First-principles data

At the hybrid DFT (HSE06) level, a randomly mixed alloy of CdGeₓSi₁₋ₓP₂ (x = 0.125) (I-42d, No. 122) shows a computed band gap of 2.00 eV. At the hybrid DFT (HSE06) level, a randomly mixed alloy of Sr₄Hf₀.₂₈₆Ti₂.₇₁₄O₁₀ (I4/mmm, No. 139) shows a computed band gap of 3.41 eV. According to hybrid DFT (HSE06), a randomly mixed alloy of (YₓGd₁₋ₓ)₂O₃ (x = 0.25) (Ia-3, No. 206) has a computed band gap of 5.27 eV. According to hybrid DFT (HSE06), a randomly mixed alloy of ZnTiₓGe₁₋ₓO₃ (x = 0.25) (R-3, No. 148) has a computed band gap of 4.74 eV. At the hybrid DFT (HSE06) level, a randomly mixed alloy of CuAlₓB₁₋ₓSe₂ (x = 0.75) (I-42d, No. 122) shows a computed band gap of 2.35 eV. At the r2SCAN+rVV10 level, Ag₃SbTe₄ (C2/m, No. 12) shows a computed band gap of 0.00 eV. At the DFT (r2SCAN) level, tetragonal WSi₂ shows a computed band gap of 0.00 eV. Experimentally, WSi2 (hexagonal, P6222) has a band gap of 0.4 eV (film, resistivity vs temperature). At the DFT (r2SCAN) level, NiBi₁₂O₂₀ (I23, No. 197) shows a computed band gap of 0.00 eV. According to hybrid DFT (HSE06), a randomly mixed alloy of YVₓFe₁₋ₓO₃ (x = 0.25) (Pnma, No. 62) has a computed band gap of 2.30 eV. According to hybrid DFT (HSE06), a randomly mixed alloy of CaSnₓRu₁₋ₓO₃ (x = 0.75) (Pnma, No. 62) has a computed band gap of 1.59 eV. At the DFT (r2SCAN) level, Rh₂KP₂ (I4/mmm, No. 139) shows a computed band gap of 0.00 eV. At the hybrid DFT (HSE06) level, a randomly mixed alloy of SnₓRh₁₋ₓS (x = 0.75) (Pnma, No. 62) (remark: The cell didn't keep the structure that is given, since its atoms moved up to 2.5 Å from their sites, so its values are those of a distorted form) shows a computed band gap of 0.32 eV.